| formula | space group | case | theory | E_surf [J m⁻²] |
|---|---|---|---|---|
| Mg2ScCu(100) | I4/mmm, No. 139 | slab thickness = 8.9 Å | DFT-r2SCAN | 1.12 |